Simulation summary

Compound & Space group & Functional & C$_{11}$ [GPa] & C$_{12}$ [GPa] & C$_{13}$ [GPa] & C$_{22}$ [GPa] & C$_{23}$ [GPa] & C$_{33}$ [GPa] \\
\hline
aluminum chromium chloride (Al$_{2}$CrCl$_{8}$) & Pca2$_{1}$, No. 29 & r2SCAN+U+rVV10 & 20.1 & 5.9 & 7.5 & 35.0 & 4.3 & 16.8 \\